Simulation summary

We ran DFT-HSE06 on ordered In0.5Al0.25Ga0.25Te0.5Se0.5 (space group P1) and found that its energy of mixing from In2AlGaSe4 and In2AlGaTe4 in the Cm structure is 5.533 meV/atom.